Si(100)-(2×1), with one H on each dimer atom, after replacing 6.8 H per nm² by I, removal of one surface atom as SiI2(g), 1.18 nm² cell by r²SCAN+rVV10 (remark: not checked against measurements; an upper bound) => ΔE_removal at the most favorable site found, with any ligands drawn from the surface 5.27 eV